Simulation summary

According to DD-PBE0 on HSE06 geometries, Zn on Si's site next to interstitial Fe in diamond cubic Si [Fd-3m] (charge 0, spin 2, about Cs symmetry, nucleus: Si with 4 Si at 2.36 to 2.41 Å and 1 Fe at 2.75 Å, 2.75 Å from the atom with the most spin) (remark: the isotropic part lacks core polarization) has an isotropic ²⁹Si hyperfine coupling a of -6.19 MHz and an axial ²⁹Si hyperfine coupling b (A∥ = a + 2b) of -1.16 MHz.